Simulation summary

V2N (P42/mnm) was studied in vdW-DF-cx, where its density of states within about 0.4 eV of the Fermi level equals 0.833 states/eV per atom.